SrPd<sub>4</sub>Ag (F-43m) by r2SCAN+SOC => heat of formation -0.3 eV atom⁻¹
Li<sub>2</sub>AgAuHfS<sub>4</sub> (I222) by PET-OMAD-S+D3(BJ) (machine-learned potential) => heat of formation -1.0 eV atom⁻¹
Lu<sub>3</sub>GaSiGe<sub>3</sub>O<sub>14</sub> (C2/m) by SevenNet-0 (machine-learned potential) => heat of formation -2.5 eV atom⁻¹
Hf<sub>2</sub>Sn<sub>2</sub>O (P4/mmm) by MACE-MPA-0 (machine-learned potential) => heat of formation -0.7 eV atom⁻¹